First-principles data

## PbNpIrO6 (P-31c, #163)
DFT-r2SCAN results
V/N: 15.1 A^3/atom

## C9H5N2NiS2 (C2/c, #15)
r²SCAN+rVV10 results
V/N: 12.6 A^3/atom

## La2PdAg (Amm2, #38)
DFT-r2SCAN results
V/N: 27.2 A^3/atom

## PmP3O9 (Cc, #9)
DFT-r2SCAN results
V/N: 15.5 A^3/atom

## Na2Sc2VO6 (C2/m)
r²SCAN+U results
V/N: 12.2 A^3/atom

## SrLaAg2 (P4/mmm)
DFT-r2SCAN results
V/N: 28.9 A^3/atom

## TiNiPd2Pt2 (Pmc2_1, #26)
DFT-r2SCAN results
V/N: 14.3 A^3/atom

## Ba4CdRe2O12 (R3m)
DFT-r2SCAN results
V/N: 15.1 A^3/atom